Calculated properties

compound  space group  theory  result
LiScZr₅S₈  P3₁  r²SCAN  formation energy from the elements -1.89 eV per atom
Ba₂CaIrO₆  Fm3̄m  r²SCAN  decomposition energy per O₂ released 4.06 eV per molecule; mass loss as O₂ in the first decomposition step 4.4 %
Ti₂CN₄  Pnma  r²SCAN+rVV10  net magnetic moment μ 0.00 μB per atom
MgV₃Si₂O₈  C2/c  r²SCAN+U  maximum local moment m_max 2.14 μB; saturation magnetisation μ_0M_s 0.00 T; energy advantage of parallel spin alignment over the best alternative arrangement -277 meV per magnetic atom